DFT results

| crystal | space group | case | theory | ionization potential (IP) [eV] |
|---|---|---|---|---|
| wurtzite InN | P63mc | (11-20) surface, 5.4 Å film | PBE | 5.18 |
| orthorhombic HfSnS₄ (hafnium tin sulfide) | Imma | (110) surface, 10.2-Å-thick slab | PBEsol | 6.23 |
| tetragonal Ca₃BN₃ | P4/mmm | (110) surface, 5.0-Å-thick slab | HSE06@PBE | 3.60 |
| hexagonal indium monotelluride | P6₃/mmc | sheet, 2 monolayers | PBE+D2 | 5.07 |